Simulation summary

Q: What does TM give for RhCo6 in C2/m?
A: The calculated band-gap energy is 0.00 eV.

Q: What does PBEsol give for BiCu2YO2Se2 in Cm?
A: The directionally averaged hole effective mass (harmonic mean) is 0.567 m₀ and the ΔE vs. P4mm order is 5.173 meV per atom.